DFT results

ωB97X-D3(BJ) gives the transition state of the gas-phase reaction Ru(C2H5)Cp(CO)2 + Si(NH2)4 → Ru(C2H5)(NH2)(CO)2 + Si(NH2)3(cyclo[CHCHCHCHCH]) (singlet path, step 2 of 2; second reactant: a molecular model of an amino group; surface modeled: silicon nitride) (remark: another of the model's groups binds in the highest saddle, which may lie too low) a d(Si–C) for the bond formed by the reaction of 1.91 Å and a Si-C MBO (bond formed on reaction) of 0.95.
B3LYP-D4/C-PCM gives the first transition state in the aqueous cleavage of the Si-C bond of Si(OH)3-C6H5 (a cluster model of a low-k film, as made or after a plasma) by acid hydrolysis with H3O⁺ (3 further explicit waters, etchant at 1 mol/L, direct path with no adduct; at this point: H transfer) a Si-C bond distance (bond to the leaving group) of 1.925 Å and a modulus of the imaginary frequency ωi of 640 cm⁻¹.
B3LYP-D4/C-PCM predicts that the first transition state in the aqueous cleavage of the Si-C bond of SiF3-CH2NH2 (a cluster model of a low-k film, as made or after a plasma) by HF (3 further explicit waters, etchant at 1 mol/L, associative path; at this point: Si-O forms and H transfer) has a Si-C bond distance (bond to the leaving group) of 1.851 Å, a modulus of the imaginary frequency ωi of 59 cm⁻¹, an incipient Si–O bond length of 3.314 Å and an entering group–reaction centre–leaving group angle of 93 degrees.
ωB97X-D3(BJ) gives the transition state of the gas-phase protolysis Si(CH3)3(N(CH3)2) + CH3CH2OH → Si(CH3)2(N(CH3)2)(OCH2CH3) + CH4 (on the S = 0 spin surface) an interatomic distance R(Si-C) of the cleaving bond of 2.30 Å, a Mayer bond order of the scissile silicon–carbon bond of 0.63, an interatomic distance R(H-O) of the cleaving bond of 1.10 Å, a Mayer bond order of the scissile hydrogen–oxygen bond of 0.56, a d(Si–O) of the forming bond of 1.96 Å and a BO_Mayer(Si–O) of the forming bond of 0.55.